Calculated properties

Q: What does r²SCAN+D3(BJ) give for a neutral H monovacancy (VH) (site 1 of 3) in H3 I1 Li1 N1 (No. 4) (24 atoms per supercell)?
A: The mean outward displacement of first-shell atoms from the defect site is 0.016 Å and the greatest distance moved by any host atom is 1.035 Å.

Q: What does r2SCAN give for a neutral O monovacancy (VO) (6-fold site) in Mg6 O8 Si1 (No. 225) (60 atoms per supercell)?
A: The mean outward displacement of first-shell atoms from the defect site is 0.004 Å and the greatest distance moved by any host atom is 0.007 Å.

Q: What does r2SCAN give for neutral Cu on the Mg site (CuMg) in Cu1 La1 Mg1 Zn1 (No. 216) (32 atoms per supercell)?
A: The mean outward displacement of first-shell atoms from the defect site is -0.057 Å and the greatest distance moved by any host atom is 0.067 Å.

Q: What does r2SCAN give for a neutral Ge monovacancy (VGe) (5-fold site) in Ge7 Ir5 (No. 107) (36 atoms per supercell)?
A: The mean outward displacement of first-shell atoms from the defect site is 0.064 Å and the greatest distance moved by any host atom is 0.238 Å.

Q: What does rVV10 give for a neutral S-on-Mo antisite in TiMo2TaS8 (P-6m2) (36-atom cell)?
A: The mean outward displacement of first-shell atoms from the defect site is 0.091 Å and the greatest distance moved by any host atom is 0.165 Å.

Q: What does r2SCAN give for a neutral Ga monovacancy (VGa) in Ca3 Ga3 Ge1 Pd2 (No. 157) (27 atoms per supercell)?
A: The mean outward displacement of first-shell atoms from the defect site is 0.029 Å and the greatest distance moved by any host atom is 0.389 Å.

Task: estimate the r2SCAN result for neutral Ta on the Nb site (TaNb) (next to 10 Co, 2 Cu, 3 Nb and 1 Ta) in Co6 Cu2 Nb3 Ta1 (No. 8) (36 atoms per supercell).
Answer: mean outward displacement of first-shell atoms from the defect site -0.005 Å

Q: What does r2SCAN give for a neutral Mo monovacancy (v_Mo) in Mo1 V5 (No. 164) (36 atoms per supercell)?
A: The mean outward displacement of first-shell atoms from the defect site is -0.138 Å and the greatest distance moved by any host atom is 0.167 Å.